| Crystal | Symmetry | System | Functional | Remark | Result |
|---|---|---|---|---|---|
| H-covered Ge(001)-2×1 | - | reaction Si3H8(g) + H* → SiH3* + Si2H6(g) (exchange with a surface group; the two bonds swap partners) at a surface Sn atom next to Ge, surface supercell of 2.56 nm² | transition-state theory on RPBE//r2SCAN+rVV10 | not checked against measurements | log10 of the number of barrier crossings per second per free site from the gas at 1 Torr, 300 °C -19.4; log10 of the number of barrier crossings per second per free site from the gas at 1 Torr, 400 °C -16.3; log10 of the number of barrier crossings per second per free site from the gas at 1 Torr, 500 °C -14.0 |
| EtCp adsorbed on Si-terminated NiSi2(111) precovered with 13.0 Si per nm² | - | A = 1.15 nm² | rev-vdW-DF2 | this method missed its lab check on clean surfaces | formation energy (reference species: CH4(g), H2(g)) 6.05 eV; ΔE_ads relative to the clean surface (positive = weaker adsorption) -0.10 eV |
| tetragonal MoSi2 | I4/mmm | hydrogen interstitial defect (H_i), 1 bar H2 atmosphere, in the absence of compound formation | PBEsol on rescaled r2SCAN geometries | not checked against measurements | base-10 logarithm of the solid solubility of hydrogen at 100 °C in atoms per matrix atom -17.1; base-10 logarithm of the solid solubility of hydrogen at 400 °C in atoms per matrix atom -11.0; base-10 logarithm of the solid solubility of hydrogen at 800 °C in atoms per matrix atom -8.2 |
| N(CH3)2-precovered Mo(110) (2.7 N(CH3)2 per nm²) with adsorbed HCOO | - | A = 1.12 nm² | optB88-vdW//rev-vdW-DF2 | the same calculation in rev-vdW-DF2 missed its lab check on clean surfaces | reaction energy to form it from the gases H2O, CH4 and H2 -0.39 eV; ΔE_ads relative to the clean surface (positive = weaker adsorption) -0.13 eV |
| gaseous V(O)Et3 | - | name: triethyloxovanadium | G0W0@ωB97X-D3(BJ)//ωB97X-D3(BJ) | not checked against measurements | EB of occupied level 1 (numbered from the HOMO, degenerate levels grouped) 9.6 eV; EB of occupied level 2 (numbered from the HOMO, degenerate levels grouped) 9.8 eV; EB of occupied level 3 (numbered from the HOMO, degenerate levels grouped) 11.9 eV; EB of occupied level 4 (numbered from the HOMO, degenerate levels grouped) 12.4 eV; EB of occupied level 5 (numbered from the HOMO, degenerate levels grouped) 12.5 eV; EB of occupied level 6 (numbered from the HOMO, degenerate levels grouped) 12.8 eV |
| hydroxylated monoclinic ZrO2(001), with 7.5 bridging OH per nm² | - | band of the bend of OH bonded to two Zr (the highest in wavenumber of 4 such; 4 modes per cell), 1.1 nm² cell | rev-vdW-DF2 | not checked against measurements | infrared intensity per cell for polarization perpendicular to the surface 6.8 km/mol |
| diffusive transport of chlorine along the Σ3[1-10](111) symmetric tilt GB in iridium (fcc) | - | - | DFT (r2SCAN) | this method missed its lab check | Em of the Cl–vacancy complex on Ir sites, ∥ [1-10] 3.12 eV; Em of the Cl–vacancy complex on Ir sites, ∥ [11-2] 3.12 eV |
| (100) face of MgO with no preadsorbed species | - | etch step NF3(g) → F (on 1 Mg) + NF2 (on 3 Mg and 1 O), with the surface's O-Mg and Mg-O parted (NF3 breaking its N-F bond), in-plane cell area of 1.41 nm² | HSE06-D3(BJ)//r2SCAN+rVV10 | not checked against measurements | activation energy Ea with respect to the adsorbed reactant state 1.53 eV; E(TS) − E(separated reactants) 1.24 eV; reverse barrier height 1.85 eV; overall activation barrier ΔE‡ (largest uphill difference between any state and a subsequent one) 1.53 eV |
| carbon vacancy near the interface of SiO2 with the two polar faces of 4H-SiC in model 3 | - | Si-coordinated site (CN = 4) in 4H-SiC, d = 1.2 Å from interface 1, (0001) Si face in contact with SiO2 | hybrid DFT (HSE06) | one site in one model; the defect moves or rebonds away from this site | net spin moment of the cell at charge +2 0.00 μ_B; smallest Si-Si interatomic distance across the vacant site (charge state +2) 3.25 Å |
| 4H-SiC | - | substitutional boron on the silicon site paired with substitutional magnesium on the silicon site (BSi–MgSi), kk configuration on Si sites, total magnetic moment 2 μ_B for q = +1 and 3 μ_B for q = 0 | hybrid DFT (HSE06) | the spin is unsure; a lower electronic state was found; such values missed their lab check | ΔE_rel at q = +1, initial geometry q = 0 0.54 eV; Huang–Rhys factor for lattice relaxation after the charge-state change 0 → +1, evaluated in charge state +1 13; effective vibrational quantum ħΩ at charge +1 along the generalized coordinate Q between charge states +1 and 0 36 meV; ΔE_rel at q = 0, initial geometry q = +1 2.12 eV; Huang–Rhys factor for lattice relaxation after the charge-state change +1 → 0, evaluated in charge state 0 36; effective vibrational quantum ħΩ at charge 0 along the generalized coordinate Q between charge states +1 and 0 57 meV |
| initially bare rutile SnO2(110), after replacing 1.6 O per nm² by S | - | 1.29 nm² cell | HSE06//r2SCAN+rVV10 | sensitive to the slab's thickness | E_VBM − E_vac for the upper half of the slab -7.62 eV; LUMO energy of the top half of the slab with respect to the vacuum level -6.25 eV |
| hexagonal Co | P6_3/mmc | C–vacancy complex, ferromagnetic phase, 5 Co in the first coordination shell of C | RPBE | - | closest C-Co contact 1.84 Å; off-center displacement of C from the vacancy at the nearest ideal Co site 1.56 Å |